crystal	symmetry	system	theory	remark	result
tantalum vanadium nitride Ta$_3$VN$_4$	#187	O$_{i}$[0] center, 32 atoms per supercell, pure elements as reference	r2SCAN	-	formation energy 4.94 eV
barium iridium oxide Ba$_3$IrO$_7$	#127	(100) slab, 7.8 Å thick	r2SCAN	doubtful	largest spin moment on one atom 0.442 μB